formula, space group, case, theory, result, observed
trigonal ReVCl6, P312, transition: Néel, "r²SCAN+U fit to orders, Monte Carlo", Néel temperature by the fit to orders 112 K, -
FeTaV2O8, Immm, "double counting: following, kelvin: 600", PBEsol+DMFT at 600 K, magnetic ions' share of the states at the poorer edge of that gap 0.0 %, -
wolframite-type VFeO4, -, -, r²SCAN+U, calculated band gap 1.9 eV, VFeO4 (P-1): optical gap = 2.1 eV
orthorhombic VCuRb2S4, Fddd, -, PBE, density 3.07 g/cm³; energy above competing phases -25 meV/atom; cohesive energy 3.89 eV/atom, -